Calculated properties

PBEsol ΔSCF on r2SCAN+rVV10 geometries gives a C atom (in C8H11O2Si; bonded to 3 H and O; one of 2 alike) of the adsorbed product of the step O-H* + SiPh(OMe)3 → O-SiPh(OMe)2* + MeOH on (101)-oriented α-cristobalite SiO2 with a single-silanol surface concentration of 4.9 × 10¹⁴ cm⁻² (coverage 0.61 × 10¹⁴ cm⁻²) (remark: its lab check passed, but had no case like this; the product may have lower forms) a core-level C 1s binding energy (from the vacuum level of the adsorbate-free surface, calibrated to one measured line) of 292.10 eV.

ωB97M-V//ωB97X-D3(BJ) predicts that the reactant complex of the gas-phase abstraction Ru(EtCp)2 + OH → Ru(cyclo[C(CHCH3)CHCHCHCH])(EtCp) + H2O (doublet state) (remark: not checked against measurements) has an enthalpy at 298 K relative to the separated reactants of -21.9 kJ/mol.

LAK on r2SCAN geometries gives a Zn atom (neighbours O at 1.98, 2.01, 2.07, 2.23 and 2.28 Å; nearest metal Zn at 2.82 Å; 2.43 Å from the defect) at interstitial H (charge 0; as H on metal; nearest metals Zn at 1.8 Å, Ga at 2.3 Å, Zn at 2.4 Å, Ga at 2.5 Å and Ga at 3.3 Å) in amorphous InGaZnO4 (cooled at 270 K/ps) (remark: a learned potential made the glass; the structure isn't a minimum in HSE06; this form is never the stable one in HSE06) a net s spin on the atom (in its PAW sphere) of -0.002 electrons, a net p spin on the atom (in its PAW sphere) of -0.002 electrons and a net d spin on the atom (in its PAW sphere) of 0.001 electrons.

rev-vdW-DF2 with HSE06 band edges predicts that Gd at the Si position (GdSi) in zinc-blende GeSi (μ_i = μ_i(pure element) for every species) (remark: not converged with the cell's size; the guest's 4f shell is frozen; not checked against measurements) has a formation energy with Fermi level in mid gap of 1.50 eV and a most stable charge with Fermi level in mid gap of -1 e.

BEEF-vdW on rescaled rev-vdW-DF2 geometries predicts that substitutional Ag at the Mo site 1.1 Å below the Si-terminated (112) surface of tetragonal MoSi2 (remark: the same calculation in rev-vdW-DF2 missed its lab check on pure metals; metastable, as a structure with a displaced host atom lies lower) has a substitution energy (Ag taken from solid Ag, Mo returned to solid Mo) of 3.01 eV and a segregation energy (from the like site 5.0 Å deep, negative if this site is favored) of -0.91 eV.

DFT (PBEsol) predicts that polar orthorhombic ZrO2 (space group 29) with cation-site Dy at 6.25% and compensating O vacancies on 1.56% of the O sublattice (at zero stress, single quasirandom Zr30Dy2O63 supercell without domain walls, tensor axes: 1 long axis, 3 along P (P = 0 in fluorite)) (remark: not checked against measurements) has an elastic constant C11 of 346 GPa, an elastic constant C22 of 361 GPa, an elastic constant C33 of 356 GPa, an elastic constant C23 of 124 GPa, an elastic constant C13 of 113 GPa and an elastic constant C12 of 143 GPa.

ωB97M-V//r2SCAN+rVV10 gives GaMe3 adsorbed on a free monolayer of WSe2 (not dissociated, surface concentration 0.66E14 cm-2) (remark: not checked against measurements) an adsorption energy (negative if bound) of -0.58 eV.

r2SCAN meta-GGA gives the lanthanum iridium germanide LaIr2Ge2 (P4/nmm) (structure optimized with r2SCAN) a product ρλ of resistivity and mean free path (constant mean free path, along a) of 12.1 ×10⁻¹⁶ Ω m², a product ρλ of resistivity and mean free path (constant mean free path, along c) of 45.9 ×10⁻¹⁶ Ω m² and a product ρλ of resistivity and mean free path (constant mean free path, from the conductivity's mean over directions) of 16.1 ×10⁻¹⁶ Ω m².